Computed values

monoclinic Y3MnO6 (C2/m)
functional: r2SCAN+U
ρ_calc: 5.17 g/cc
energy relative to the most stable decomposition products: 93 meV atom⁻¹